| formula | system | functional | remark | detachment energy of hydrogen as a free atom, with the charge state staying at 0 [eV] | energy required to remove H as a free atom with EF at the top of the Si valence band [eV] | binding energy relative to an isolated H atom with the Fermi level at Si midgap (positive = bound) [eV] | E_bind (isolated H atom reference, EF = E_CBM(Si), > 0 if bound) [eV] |
|---|---|---|---|---|---|---|---|
| a Si dangling bond (backed by three O) with added H near the interface of SiO2 on Si(110) (model 2) | 3.5 Å into the amorphous SiO2 from interface 1 | r2SCAN | one site in one model; a lower structure may be missing; the same calculation in HSE06 missed its lab check | 4.11 | 3.73 | 4.11 | 4.11 |